Computed values

crystal  space group  case  theory  remark  result
Ga3AlPAs3  Pmm2, No. 25  P_Al[0] defect, vs. pure elements, 32 atoms/cell  BLYP  doubtful: it includes the strain energy of another functional's geometry  E_form 3.4 eV
Fe3Pt intermetallic  Pm-3n, No. 223  Va_Fe[0] defect, 32-atom simulation cell, Fe-rich chemical potentials  DFT (r2SCAN)  -  E_form 1.7 eV
tetragonal cesium strontium chloride(100) surface  -  7.8-Å-thick slab  DFT-PBEsol  -  specific surface energy 0.2 J m-2
Nb2Co2In intermetallic  P4/mbm, No. 127  (100)-oriented surface, 14.0-Å-thick slab  DFT (r2SCAN)  -  N(E) within ~0.2 eV of EF 0.773 states/eV per atom
NbAl5 intermetallic  C2/c, No. 15  -  revTPSS  doubtful: the average over energy may be far from the value at the Fermi level itself, and can even change the other way  N(E) within ~0.4 eV of EF 0.319 states/eV per atom
niobium germanide Nb3Ge2  P4/mbm, No. 127  (100)-oriented surface, 10.2-Å-thick slab  DFT (r2SCAN)  -  average nearest-neighbor distance 2.620 Å; film thickness t from the outermost nuclear positions 8.951 Å; minimum distance between any two atoms 2.570 Å
BaMg6Ag2 intermetallic  P4/mmm, No. 123  -  hybrid DFT (HSE06)  -  N(E) within ~0.4 eV of EF 0.416 states/eV per atom
Zr2PtGe2  P4/mbm  (100) surface, 6.5 Å film  DFT-PBEsol  -  specific surface energy 1.8 J m-2